We ran r2SCAN on a (110)-oriented film of PdCuZnAl (≈11 Å thick, Al → Ga substitution at the outermost Al sites) and found that its work function Φ is 4.80 eV.

We ran HSE06+D3(BJ) on a 2D form of TaSnS$_{4}$ in P2$_{1}$/m (1-layer-thick film) (remark: doubtful: it includes the strain energy of another functional's geometry) and found that its enthalpy of formation is -0.77 eV atom⁻¹.

We ran r2SCAN on Au$_{2}$InSn(11$\bar{2}$0) surface in R3m (t$_{film}$ = 7.9 Å) and found that its work function Φ is 4.33 eV.

We ran HSE06 on In replacing Cd ($\mathrm{In_{Cd}}$) (site 1 of 2) in ordered Cd$_{0.5}$Zn$_{0.5}$S$_{0.75}$Se$_{0.25}$ in R3m (1 in every 8 substituted) and found that its calculated widest gap in the density of states around E$_{F}$ is 1.767 eV and its calculated E$_{LUMO}$ − E$_{HOMO}$ is 0.000 eV.

We ran HSE03 on Mg replacing Nb ($\mathrm{Mg_{Nb}}$) in Nb$_{4}$O$_{5}$ in P4$_{2}$/nmc (1 in every 16 substituted) and found that its N(E) within ~0.4 eV of E$_{F}$ is 0.204 states/eV per atom.

When Bi replacing Sn ($\mathrm{Bi_{Sn}}$) in CaMgSn in P4/nmm (1 in every 8 substituted) is calculated with r²SCAN+SOC (remark: doubtful: it includes the strain energy of another functional's geometry), the substitution energy is 0.12 eV.

When Sb substituting for S (site 1 of 3) in Ta4MoS3Se7 in Cm (1 in 9) is calculated with r²SCAN+SOC (remark: doubtful: it includes the strain energy of another functional's geometry), the substitution energy is 2.64 eV.

We ran PET-MAD-S 1.6 (machine-learned potential) on Al substituting for Ge in PdPtGe in P63mc (1 in 12) and found that its substitution energy is -1.06 eV.

We ran DD-RSH-CAM on a neutral In vacancy ($\mathrm{V_{In}}$) (next to 1 In and 3 Te) in ordered In$_{0.5}$Ga$_{0.5}$S$_{0.5}$Te$_{0.5}$ in Pm (supercell size: 32 atoms) (remark: doubtful) and found that its calculated widest gap in the density of states around E$_{F}$ is 0.389 eV and its cell spin magnetic moment is 1 μB.

We ran r²SCANh on a neutral Te-on-Cd antisite (site 3 of 4) in Cd4Zn2S5Te in Cm (24-atom cell) and found that its calculated widest gap in the density of states around E$_{F}$ is 1.240 eV and its calculated E$_{LUMO}$ − E$_{HOMO}$ is 1.240 eV.

We ran HSE06 on Ta$_{3}$AsP$_{2}$(11$\bar{2}$0) surface in P$\bar{6}$m2 (t$_{film}$ = 8.3 Å) and found that its work function Φ is 4.27 eV.

When the (100) surface of SrMgAu5 in I-4m2 (7.1 Å film) is calculated with rev-vdW-DF2, the N(E) within ~0.2 eV of E$_{F}$ is 0.325 states/eV per atom.

When NaAlI$_{4}$ in I$\bar{4}$ is calculated with PET-OMAD-S (machine-learned potential) (remark: doubtful: it relaxed to a cell whose proportions differ from the given one's by over 8%), the lowest q = 0 optical phonon frequency ν$_{opt}$ (minus sign if imaginary) is 42.73 cm^-1.

When Mg$_{6}$Zn$_{2}$S$_{3}$O$_{2}$SeTe$_{2}$ in Pmm2 is calculated with MS0, the calculated band gap is 0.20 eV.

We ran PBEsol on the (001) surface of LaAuZn2 in Cmcm (10.1 Å film) and found that its work function Φ is 3.94 eV.

We ran r2SCAN on a neutral Ta vacancy (site 3 of 7) in Ta13Cr3 in Amm2 (32-atom cell) and found that its N(E) within ~0.4 eV of E$_{F}$ is 1.101 states/eV per atom.

When K$_{2}$OsBr$_{6}$(110) surface in C2/m (t$_{film}$ = 17.6 Å) is calculated with HSE06, the max. atomic spin moment m$_{s}$ is 1.484 μB.

When neutral antisite Cu on the Mg sublattice ($\mathrm{Cu_{Mg}}$) in Mg$_{2}$Pt$_{5}$Cu in I4/mmm (pure-element reservoirs, 32-atom supercell) is calculated with mBEEF (remark: doubtful: it includes the strain energy of another functional's geometry), the formation enthalpy is 2.17 eV.

We ran r2SCAN on AuCu2In in I-4m2 and found that its N(E) within ~0.4 eV of E$_{F}$ is 0.280 states/eV per atom.

We ran OFR2 on CoAuCuSn$_{3}$ in P$\bar{3}$m1 and found that its N(E) within ~0.4 eV of E$_{F}$ is 0.512 states/eV per atom.

When ordered Mg$_{0.5}$Zn$_{0.5}$Se$_{0.5}$Te$_{0.5}$ in R3m is calculated with HSE06, the volume per atom is 27.8 Å^3/atom.

When Pd replacing Ni ($\mathrm{Pd_{Ni}}$) in TbNiBC in P4/nmm (1 in every 8 substituted) is calculated with r2SCAN, the N(E) within ~0.4 eV of E$_{F}$ is 0.537 states/eV per atom, the spin polarisation near the Fermi level is -56.69 %, the cell spin magnetic moment is 48.89 μB and the max. atomic spin moment m$_{s}$ is 5.945 μB.

We ran HSE12s on Zr$_{2}$InN(11$\bar{2}$0) surface in R$\bar{3}$m (t$_{film}$ = 4.9 Å) and found that its N(E) within ~0.2 eV of E$_{F}$ is 0.418 states/eV per atom.

When a 2D form of NbCoTe$_{2}$ in P3m1 (2 layers thick) is calculated with HSE03 (remark: doubtful: the run may have ended in a false, metastable or unconverged electronic or spin state), the E$_{vac}$ − E$_{CBM}$ is 5.08 eV.

When Ca$_{4}$BiSb$_{3}$Se$_{8}$F$_{4}$ in I4mm is calculated with r²SCAN+D3(BJ), the ρ$_{calc}$ is 5.292 g cm⁻³, the nearest-neighbor distance averaged over all atoms is 2.546 Å, the length of lattice vector a is 5.638 Å, the lattice parameter c is 28.48 Å, the average distance d$_{avg}$ from Bi to the 5 nearest atoms is 2.819 Å and the average distance d$_{avg}$ from Sb to the 5 nearest atoms is 2.793 Å.

When vanadium replacing Zr in C15 ZrMo$_{2}$ in Fd$\bar{3}$m (1 in every 8 substituted) is calculated with PBEsol, the substitution energy is 1.64 eV.

We ran r2SCAN on Mg$_{3}$CuAl$_{3}$Ge$_{2}$(10$\bar{1}$0) surface in P$\bar{6}$2m (t$_{film}$ = 17.4 Å) and found that its nearest-neighbor distance averaged over all atoms is 2.607 Å, its film thickness measured between the outermost atomic centers is 15.91 Å and its shortest nearest-neighbor distance is 2.554 Å.

When CuInSn(11$\bar{2}$0) surface in R$\bar{3}$m (t$_{film}$ = 8.9 Å) is calculated with r2SCAN, the nearest-neighbor distance averaged over all atoms is 2.680 Å, the film thickness measured between the outermost atomic centers is 6.889 Å and the shortest nearest-neighbor distance is 2.607 Å.

We ran PBEsol on a neutral Sb-on-As antisite (next to 4 Al) in InAl3As3Sb in P3m1 (32-atom cell, from the pure elements) and found that its formation enthalpy is 0.61 eV.

We ran rMS-RPBEl on Mg$_{4}$IrPtSi$_{2}$ in P$\bar{6}$m2 and found that its calculated band gap is 0.00 eV.

We ran HSE06 on a neutral Pt vacancy ($\mathrm{V_{Pt}}$) (site 4 of 5) in MnPt$_{14}$Pd in P4/mmm (supercell size: 32 atoms) and found that its N(E) within ~0.4 eV of E$_{F}$ is 0.731 states/eV per atom, its spin polarisation near the Fermi level is -22.79 % and its max. atomic spin moment m$_{s}$ is 4.366 μB.

When MgMnGe(100) surface in P4/nmm (t$_{film}$ = 3.8 Å) is calculated with PBEsol, the nearest-neighbor distance averaged over all atoms is 2.499 Å, the film thickness measured between the outermost atomic centers is 2.215 Å and the shortest nearest-neighbor distance is 2.398 Å.